First-principles data

HSEsol predicts that MgHg2CdS4 (I-42m) has a calculated bandgap energy of 1.64 eV.

r²SCAN gives La8Si8CO28 (P1) (spin-restricted) a calculated smallest valence-to-conduction band separation at the same k-point of 2.21 eV.